crystal, theory, "d_min(Ta–Si), adsorbate Ta to surface Si [Å]", minimum Ta(ads)-Ta(surf) bond distance [Å], "d_min(N–Si), adsorbate N to surface Si [Å]", d_max(Ta-N) within the adsorbate [Å], d_max(C-N) within the adsorbate [Å]
Ta(N(CH3)2)2 adsorbed on Si-terminated TaSi2(10-12), rev-vdW-DF2, 2.57, 3.18, 1.86, 2.33, 1.48